Simulation summary

PBE+D3(BJ) gives ZnCl2 in R-3m a density of 3.549 g/cm³, a mean distance to the nearest neighbour of 2.469 Å, a lattice constant a of 3.554 Å, a lattice constant c of 17.48 Å and a mean distance from the Zn site to its 6 nearest neighbours of 2.469 Å. Experimentally, ZnCl2 (tetragonal) has a density of 2.91 g/cm³ (298 K).
PBE gives calcite CaCO3 a density of 2.615 g/cm³, a mean distance to the nearest neighbour of 1.517 Å, a lattice constant a of 5.054 Å, a lattice constant c of 17.24 Å and a mean distance from the Ca site to its 6 nearest neighbours of 2.387 Å. Experimentally, CaCO3 (R-3c) has a density of 2.712 g/cm³ (calcite, 298 K) and a = 4.989, c = 17.062 Å (calcite, 299 K, X-ray powder diffraction).
LDA predicts that ZnO in P42/mnm has a density of 5.686 g/cm³, a mean distance to the nearest neighbour of 1.914 Å, a lattice constant a of 5.440 Å, a lattice constant c of 3.211 Å and a shortest distance from Zn to another atom of 1.914 Å. In the lab, ZnO (phase not stated) shows a density of 5606 kg/m³ (hexagonal).
PBE predicts that Na2Hg in I4/mcm has a density of 4.469 g/cm³, a mean distance to the nearest neighbour of 3.223 Å, a lattice constant a of 7.575 Å, a lattice constant c of 6.387 Å and a mean distance from the Hg site to its 10 nearest neighbours of 3.229 Å.